DFT results

SiBr2I* → SiBrI* + Br* on the Si/Ti-terminated C54-TiSi2(131) surface (lattice parameters a < b < c)
functional: r2SCAN+rVV10//rev-vdW-DF2
remark: the same calculation in rev-vdW-DF2 missed its lab check
reaction barrier measured from the adsorbed reactant: 0.16 eV